Calculated properties

We ran RPBE on the D023 Al3Zr(114) / 7.7 O atoms per nm² / D023 Al3Zr(114) junction (listed from the bottom up, close-packed rows parallel, the two leads aligned) (remark: the same calculation in r2SCAN missed its lab check; an idealized interface; the parted faces rebuild) and found that its work of separation (at the weakest cut) is 1.14 J/m².
We ran RPBE on Σ3 (33-1)/(1 1 13)[1-10] asymmetric tilt grain boundary in fcc Cu (remark: not checked against measurements) and found that its work of separation is 2.18 J/m².
We ran r²SCAN on the (31-43) twin boundary in hcp Zr (remark: not checked against measurements; r2SCAN puts another bulk phase lower; the work of separation may be too high; may not be converged; may depend on the cell's size; the boundary is a wide layer) and found that its work of separation is 3.02 J/m².
We ran RPBE on the Σ75 (7-51)[11-2] symmetric tilt grain boundary in fcc Al (remark: not checked against measurements) and found that its work of separation is 1.46 J/m².
We ran GGA-PBEsol on the Σ41 (443)[1-10] symmetric tilt grain boundary in diamond-cubic Si (remark: not checked against measurements) and found that its work of separation is 2.80 J/m².
When the bcc Mo(110)/O/bcc Mo(110) junction with 14.2 O atoms per nm² (listed from the bottom up, close-packed rows parallel) is calculated with r²SCAN (remark: this method missed its lab check; an idealized interface), the work of separation (at the weakest cut) is 1.75 J/m².
We ran GGA-PBEsol on the Σ65 (11 3 0)[001] symmetric tilt grain boundary in bcc W (remark: not checked against measurements) and found that its work of separation is 5.72 J/m².
When the Σ33(714)[11-2] symmetric tilt GB in bcc Ta is calculated with r²SCAN (remark: not checked against measurements; may depend on the cell's size), the work of separation is 4.17 J/m².
We ran RPBE on the (31-43) twin boundary in WC-type MoP (remark: not checked against measurements) and found that its work of separation is 2.31 J/m².
We ran GGA-PBEsol on the Σ25 (430)[001] symmetric tilt grain boundary in CsCl-type IrAl (remark: not checked against measurements; a lower structure may exist; may depend on the cell's size) and found that its work of separation is 3.22 J/m².
When the (410)[001] symmetric tilt CSL boundary (Σ = 17) in B1-phase HfN is calculated with GGA-PBEsol (remark: not checked against measurements), the work of separation is 1.92 J/m².
We ran RPBE on the Al3Sc(111)/C/Al3Sc(111) contact (L1_2 leads, 8.1 C atoms/nm²) (listed from the bottom up, close-packed rows parallel, the two leads aligned) (remark: the same calculation in r2SCAN missed its lab check; an idealized interface; a lower structure may exist) and found that its work of separation (at the weakest cut) is 1.92 J/m².
We ran GGA-PBEsol on the (21-34) TB in WC (WC type) (remark: not checked against measurements; may not be converged) and found that its work of separation is 5.20 J/m².
We ran RPBE on the (10-13)[1-210] symmetric tilt grain boundary in hcp Os (remark: not checked against measurements) and found that its work of separation is 5.97 J/m².
We ran GGA-PBEsol on Σ3 (77-5)/(-1 -1 11)[1-10] asymmetric tilt grain boundary in fcc Au (remark: not checked against measurements; the work of separation may be too high; may not be converged) and found that its work of separation is 1.83 J/m².
We ran r²SCAN on the Σ3 (55-7)/(-1-13)[1-10] asymmetric tilt grain boundary in diamond-cubic Ge (remark: not checked against measurements; a lower structure may exist; may not be converged; may depend on the cell's size) and found that its work of separation is 1.91 J/m².
We ran GGA-PBEsol on the (130) twin boundary of monoclinic HfO2 (remark: not checked against measurements; a lower structure may exist) and found that its work of separation is 2.67 J/m².
We ran RPBE on the θ-CuAl2(110) homojunction with Al/Al2 terminations and an interfacial F coverage of 11.5 atoms nm⁻² (listed from the bottom up, close-packed rows parallel) (remark: the same calculation in r2SCAN missed its lab check; an idealized interface; the parted faces rebuild; a lower structure may exist) and found that its work of separation (at the weakest cut) is 0.30 J/m².
We ran RPBE on the TiSi2(001)/B/TiSi2(001) sandwich structure (C54 TiSi2, 6.8 B atoms per nm²) (listed from the bottom up, close-packed rows parallel, with a the shortest axis and c the longest) (remark: the same calculation in r2SCAN missed its lab check; an idealized interface; the parted faces rebuild; a lower structure may exist) and found that its work of separation (at the weakest cut) is 2.75 J/m².
When the C40 TaSi2(0001) / 6.7 O atoms per nm² / C40 TaSi2(0001) junction (listed from the bottom up, close-packed rows parallel) is calculated with GGA-PBEsol (remark: the same calculation in r2SCAN missed its lab check; an idealized interface; the parted faces rebuild; a lower structure may exist), the work of separation (at the weakest cut) is 2.23 J/m².
When the (10-16) twin boundary in WC-type TaN is calculated with GGA-PBEsol (remark: not checked against measurements), the work of separation is 4.98 J/m².
When the C11b MoSi2(110) / 2.8 F atoms per nm² / C11b MoSi2(110) junction (listed from the bottom up, close-packed rows parallel) is calculated with RPBE (remark: the same calculation in r2SCAN missed its lab check; an idealized interface; the parted faces rebuild), the work of separation (at the weakest cut) is 2.51 J/m².
We ran r²SCAN on the hcp Ru(0001) / 7.2 Cl atoms per nm² / CsCl-type RuAl(110) junction (listed from the bottom up, matched at 15:8 surface cells, strained by up to 2%, close-packed rows parallel) (remark: this method missed its lab check; an idealized interface; the parted faces rebuild; it has moments that may be an artifact; a lower structure may exist) and found that its work of separation (at the weakest cut) is 1.89 J/m².
We ran r²SCAN on the Σ11 (332)[1-10] symmetric tilt grain boundary in rock-salt MgO (remark: not checked against measurements) and found that its work of separation is 3.84 J/m².